transition-state theory on ωB97M-V//r2SCAN+rVV10 predicts that the reaction O-Sb(OEt)2* + H2S → O-Sb(OEt)(SH)* + EtOH (co-reactant's ligand exchange; following O-H* + Sb(OEt)3 → O-Sb(OEt)2* + EtOH; the grafted Sb is bonded to one O of the surface) on OH-terminated α-cristobalite SiO2(101), 4.9 single SiOH/nm² (1.63 nm² cell) (remark: r2SCAN+rVV10 missed its lab check on barriers) has a decadic logarithm of the rate per available site in 1/s, from the gas phase over the barrier, at 1 Torr and 100 °C of -0.9, a decadic logarithm of the rate per available site in 1/s, from the gas phase over the barrier, at 1 Torr and 200 °C of -0.4, a decadic logarithm of the rate per available site in 1/s, from the gas phase over the barrier, at 1 Torr and 300 °C of -0.1, a decadic logarithm of the rate per available site in 1/s, from the gas phase over the barrier, at 1 Torr and 400 °C of 0.2, a base-10 logarithm of the rate constant (s⁻¹) at 100 °C, with the adsorbed state as the initial state of 4.4 and a base-10 logarithm of the rate constant (s⁻¹) at 200 °C, with the adsorbed state as the initial state of 5.8.